When a Ga atom (bonded to 3 C, and to As of the surface) of intact adsorbed GaEt3 on clean GaAs(110) surface (surface concentration Γ = 0.74 nm⁻²) is calculated with r²SCAN ΔSCF on r²SCAN+rVV10 geometries (remark: not checked against measurements; at best metastable, as a reacted form is lower), the Ga 2p3/2 CLS relative to gas-phase GaEt3 reference (Ga bonded to 3 C) is -1.91 eV, the initial-state part of the Ga 2p3/2 shift (relative to Ga bonded to 3 C in gaseous GaEt3) is 0.11 eV and the final-state (screening) part of the Ga 2p3/2 shift (relative to Ga bonded to 3 C in gaseous GaEt3) is -2.02 eV.

We ran PBEsol ΔSCF on r²SCAN+rVV10 geometries on a surface Ga atom (bonded to 5 O, and to O of the adsorbate; 1.8 Å below the adsorbate-free surface's top heavy atom) beside the adsorbed product of the step O-GaMe2* + N2O → O-GaMe(OMe)* + N2 (earlier: GaMe3 binds at O-H and loses Me as CH4) on hydroxylated β-Ga$_2$O$_3$(010) surface with 5.8 terminal and 5.8 bridging OH groups per nm² (surface concentration Γ = 0.73 nm⁻²) (remark: its lab check passed, but had no case like this; the product may have lower forms) and found that its E$_B$(Ga 2p3/2) − E$_B$(substrate Ga 2p3/2) is -0.14 eV.